Crystal, Symmetry, Case, Method, Remark, Result
CoIr4Ru4, I4/mmm, -, DFT (PBEsol), -, lattice parameter along the a axis 7.996 Å; c-axis lattice parameter 3.751 Å; density 17.06 g/cm3; mean NN distance 2.637 Å; smallest interatomic separation 2.618 Å
Ga7NAs6, I-4m2, "In substituting for Ga (site 2 of 4), 1 in 14", DFT (PBEsol), -, theoretical occupied-unoccupied gap 0.000 eV
(100) Cl4CsCu2Tl surface, I222, film 7.4 angstroms in thickness, DFT (PBEsol), -, surface energy σ 0.08 J/m²
(010) BaCaSi surface, Pnma, film 7.5 angstroms in thickness, rMS-RPBEl, doubtful: it includes the strain energy of another functional's geometry, surface energy σ 0.63 J/m²
Pd7Pt3, P-1, "In at the Pd position (site 1 of 4), 1 of 21 replaced", DFT (r2SCAN), -, density of states within about 0.4 eV of the Fermi energy 1.443 states/eV per atom
RbAsO2, Pbcm, "neutral As vacancy, 32-atom cell", DFT (PBEsol), -, theoretical occupied-unoccupied gap 1.013 eV
(001) CuNiS3Sb surface, P212121, film 12.1 angstroms in thickness, HISS, doubtful: it includes the strain energy of another functional's geometry, surface energy σ 0.22 J/m²
La4GeSb, P21/m, -, hybrid DFT (HSE06), -, density of states within about 0.4 eV of the Fermi energy 0.875 states/eV per atom
BaSb2B2O7, R32, "Ge substituting for Sb, 1 in 8", DFT (r2SCAN), -, net magnetic moment of the simulation cell (spin only) 1 μ_B; largest local magnetic moment (spin contribution) 0.117 μ_B
Ge2Si, Pmm2, "P at the Si position (site 1 of 4), 1 of 16 replaced", MS-PBEl, doubtful: it includes the strain energy of another functional's geometry, energy of substitution 0.55 eV
scheelite-type BaWO4, I41/a, "neutral F interstitial, 24-atom cell, from the pure elements", DFT (r2SCAN), -, E_f -0.63 eV
Ru2Si, Pnma, "Ni at the Si position, 1 of 8 replaced", hybrid DFT (HSE06), -, energy of substitution 2.81 eV
α-B2CaH8, Fddd, "neutral H vacancy defect (site 1 of 2), supercell size: 44 atoms", hybrid DFT (HSE06), -, mean outward displacement of first-shell atoms from the defect site 0.010 Å; greatest distance moved by any host atom 1.544 Å
SSn, Amm2, "Al at the Sn position (4-fold site), 8.33% Al-doped", r2SCAN+rVV10, -, density of states within about 0.4 eV of the Fermi energy 0.165 states/eV per atom
GeO6PbTe, P312, -, DFT (PBEsol), -, hole effective mass (harmonic mean over directions) 0.652 m₀; isotropic shear modulus μ (Hill approximation) 50.58 GPa; Young's modulus E in the Hill approximation 131.6 GPa; single-crystal elastic constant C11 240.7 GPa; single-crystal elastic constant C12 110.3 GPa
Al6Ga2Ru, P31m, "neutral Al-on-Ga antisite defect, supercell size: 27 atoms", hybrid DFT (HSE06), -, density of states within about 0.4 eV of the Fermi energy 0.215 states/eV per atom